| Crystal | Symmetry | Case | Functional | Remark | Result |
|---|---|---|---|---|---|
| cubic iridium (Ir) | #225 | free-standing 4.04 nm thick (100) film, 21 monolayers, 300 K, transport along [011] | PBEsol on rescaled r²SCAN geometries | not checked against measurements; a lower magnetic state may have been missed | width-normalised Sharvin conductance GSh/W 89.4 G₀/nm; area-normalized ballistic conductance 1.72 ×10¹⁵ S/m²; ballistic conductance per unit area relative to bulk 0.842; conductivity relative to bulk at the same constant relaxation time 0.731 |
| 4H-silicon carbide | #186 | migration of the Cl interstitial, path: the lowest for long-range travel within one plane, charge +1 | HSE06 | not checked against measurements | migration barrier 2.12 eV; migration volume (positive if pressure raises the barrier) 1.9 Å³; ∂Em/∂ε_biax in the (001) plane, tensile strain positive -338 meV/%; lower limit over orientations of the slope of hopping barrier versus tensile strain, uniaxial loading along [100] -199 meV/%; highest change in migration barrier per unit tensile strain over all orientations, uniaxial stress along [100] -4 meV/% |
| Si substituting for Al at the coincidence interface of Al3Sc(111) with N-terminated TiN(111) | - | 1 solute per 0.87 nm², 1:4 surface unit cell match, twist angle 0°, TiN strain -3.4% and -3.4% | RPBE | not checked against measurements; an idealized interface, with no sites tried inside the TiN | min E_seg vs. substitutional solute in bulk Al3Sc (E_seg < 0: segregation favored) -0.16 eV |
| otherwise Cl-passivated Si(001)-2×1 surface | - | reaction SiH3CH3(g) → SiH2CH3* + H* (dissociative adsorption) at the two atoms of one dimer (bare Si and bare Si), A = 2.36 nm² per surface cell | transition-state theory on HSE06-D3(BJ)//r²SCAN+rVV10 with a CCSD(T) cluster correction | r2SCAN+rVV10 missed its lab check on barriers | common logarithm of the barrier-crossing frequency per free site, in s⁻¹, from the gas at 1 Torr and 400 °C 3.8; common logarithm of the barrier-crossing frequency per free site, in s⁻¹, from the gas at 1 Torr and 600 °C 3.3; common logarithm of the barrier-crossing frequency per free site, in s⁻¹, from the gas at 1 Torr and 800 °C 3.1; common logarithm of the barrier-crossing frequency per free site, in s⁻¹, from the gas at 1 Torr and 1000 °C 3.0; log10 of the surface reaction rate constant in s⁻¹, starting from the adsorbed state, at 400 °C 9.7; log10 of the surface reaction rate constant in s⁻¹, starting from the adsorbed state, at 600 °C 10.3 |
| gaseous SiCl(OSiH3) | - | name: chloro(siloxo)silicon | binary-encounter-Bethe (BEB) theory on Hartree-Fock orbitals with an ωB97M-V threshold | not checked against measurements | maximum total ionisation cross section by electron impact 11.2 Å²; position of the maximum in the electron ionisation cross-section 70 eV |
| HfZrO4 | Pc | Al on Hf's site next to Al on Zr's site, polar orthorhombic phase, Hf and Zr in alternate (001) planes, charge -2, atom: O with 1 Al at 1.88 Å, 1 Zr at 2.03 Å and 1 Hf at 2.15 Å, 1.9 Å from the defect | PBEsol ΔSCF on r²SCAN geometries | such values missed their lab check | O 1s binding energy shift with respect to the corresponding site in the pristine bulk -1.00 eV; O 1s core-level binding energy shift relative to the average over O sites in the perfect crystal -0.78 eV |
| gas-phase reaction Si(CH3)2(N(CH3)2)2 + SiH(NH2)3 → SiH(CH3)2(N(CH3)2) + Si(NH2)3(N(CH3)2) | - | second reactant: a molecular model of a hydride on nitride; surface modeled: silicon nitride | r²SCAN-D4//ωB97X-D3(BJ) | not checked against measurements | ΔH of reaction at 298 K -1.6 kJ mol⁻¹ |
| the reaction CCHCHCHCHCC* + O* → CCHCHCCHCC* + OH* on Ru(10-15) | - | - | harmonic transition-state theory on r²SCAN+rVV10//rev-vdW-DF2 | the same calculation in rev-vdW-DF2 missed its lab check on barriers; the barrier may be far too high, as the path may not begin at the reactant's lowest pose | common logarithm of the rate constant of the forward reaction in s⁻¹ per site, at 200 °C and unit coverages -2.8; common logarithm of the rate constant of the forward reaction in s⁻¹ per site, at 300 °C and unit coverages 0.1; common logarithm of the rate constant of the forward reaction in s⁻¹ per site, at 400 °C and unit coverages 2.2; log10 kb (s⁻¹ per site, unit coverages) at 300 °C -1.4 |